Calculated properties

Calculations on Ni2RuIrAl4 [R-3m] with DFT-r2SCAN yield a Ni 3d contribution to N(EF) in states per eV per Ni atom of 0.69, a Ru 4d contribution to N(EF) in states per eV per Ru atom of 0.72, an Ir 5d contribution to N(EF) in states per eV per Ir atom of 0.56 and an Al 3p contribution to N(EF) in states per eV per Al atom of 0.20.
Calculations on Li2AmF6 [P-31m] with DFT-r2SCAN yield a modulus of the Am atomic spin moment with SO coupling of 4.35 Bohr magnetons and a total spin magnetization with SOC of 4.84 μB per formula unit.
Calculations on Sr2AgIn3Ga4 [P-4m2] with DFT-r2SCAN yield an average net Bader charge per Sr atom of 1.39 e, an average net Bader charge per Ag atom of -0.50 e, an average net Bader charge per In atom of -0.26 e and an average net Bader charge per Ga atom of -0.37 e.
With DFT-r2SCAN, we obtain for Mg8Sn2Bi [C2/m] a tin electric field gradient (Vzz) of -6.94 ×10²¹ V/m², a (Vxx − Vyy)/Vzz at the Sn site of 0.85, a bismuth electric field gradient (Vzz) of 23.3 ×10²¹ V/m², a (Vxx − Vyy)/Vzz at the Bi site of 0.03, a size of the Bi NMR quadrupolar coupling CQ of 238 MHz and a position of the highest-frequency peak in the bismuth NQR spectrum of 39.6 MHz.
With DFT-r2SCAN, we obtain for U2Re3Si5 [P4/mnc] a modulus of the U atomic spin moment with SO coupling of 1.81 Bohr magnetons.
Calculations on elpasolite Cs2KGaF6 with DFT-r2SCAN yield a first-neighbor distance r(Ga–F) of 1.91 Å, a first-neighbor distance r(K–F) of 2.58 Å and a first-neighbor distance r(Cs–F) of 3.19 Å.
With DFT-HSE06, we obtain for scheelite ErVO4 (remark: 4f levels left out) a calculated band-gap energy of 4.3 eV.
With r2SCAN+U, we obtain for Fe2Ti3Nb(PO4)6 [P1] a mean atomic volume of 13 A^3/atom.
Calculations on La2Rh2Au3 [C2/m] with DFT-r2SCAN yield a worst-axis ρ0λ of 29.9 ×10⁻¹⁶ Ω m².
Calculations on Mg5Ag3In [P63/mcm] with DFT-r2SCAN yield an ε1 at 633 nm of -27 and an absorptive part ε2 of the complex permittivity for 633 nm light of 17.
With DFT-r2SCAN, we obtain for LiBaRu2O8 [C2/m] an E_form of -1.5 eV atom⁻¹.
With DFT-r2SCAN, we obtain for Sr2ZnGa [Fm-3m] a wavelength of the dip in R(λ) of 620 nm and a reflectance R(λ_dip) of 58 %.
With DFT-r2SCAN, we obtain for VMn2Fe5 [I4/mmm] a vanadium electric field gradient (Vzz) of 0.26 ×10²¹ V/m², a (Vxx − Vyy)/Vzz at the V site of 0.00, a size of the V NMR quadrupolar coupling CQ of 0.328 MHz, a position of the highest-frequency peak in the vanadium NQR spectrum of 0.070 MHz, a manganese electric field gradient (Vzz) of 0.52 ×10²¹ V/m² and a (Vxx − Vyy)/Vzz at the Mn site of 0.00.
With DFT-r2SCAN, we obtain for YAu4In [P4/mmm] a mean atomic volume of 20 A^3/atom.
With DFT-r2SCAN, we obtain for Ru2PtGa3 [Cmmm] a n(Ga 4p) per atom summed over filled states of 2.0 and an occupied Ga 4p band center relative to the Fermi level of -4.50 eV.
Calculations on U2Mn2C3 [C2/m] with DFT-r2SCAN yield a net magnetization of 0.0 Bohr magnetons per atom.
Calculations on Hf5Co2Pt [I4/mcm] with DFT-r2SCAN yield a N(EF) of 1.11 per eV per atom.
Calculations on Na4TeO5 [P-1] with DFT-r2SCAN yield a C24 of 11.6 GPa, a C25 of -3.3 GPa, a C26 of 2.4 GPa, a C34 of -2.4 GPa, a C35 of 5.7 GPa and a C36 of 6.1 GPa.
With DFT-r2SCAN, we obtain for Bi2CuNbO6 [P21/c] a hole effective mass along b of 1.1 mₑ, a hole effective mass mh* at 14° from [100] of 1.4 mₑ and a hole mass 14° off the ab-plane normal of 2.6 mₑ.
With r2SCAN+U, we obtain for Pb2CoWO6 [C2/m] a n(Pb 6s) per atom summed over filled states of 1.9, a VBM-referenced center of mass of the occupied Pb 6s partial DOS of -5.84 eV, a n(Pb 6p) per atom summed over filled states of 0.8, a VBM-referenced center of mass of the occupied Pb 6p partial DOS of -3.80 eV, a n(Co 3d) per atom summed over filled states of 7.1 and a VBM-referenced center of mass of the occupied Co 3d partial DOS of -2.59 eV.
With r2SCAN+rVV10, we obtain for CuNb2S4 [P3m1] a spontaneous magnetization of 0.015 T and a spin polarization at EF of -14 %.
With DFT-r2SCAN, we obtain for MgCoRh2 [P4/mmm] a color coordinate L* of 84, a color coordinate a* of 0.00, a b* of -1 and a C* of 1.
Calculations on Tl3Mg2Cl7 [Cmmm] with r2SCAN+rVV10 yield an avg. Bader vol. (Tl) of 30.2 Å³, an avg. Bader vol. (Mg) of 5.3 Å³ and an avg. Bader vol. (Cl) of 28.3 Å³.
Calculations on SrIn2As [Amm2] with r2SCAN+rVV10 yield a N(EF) of 0.32 per eV per atom.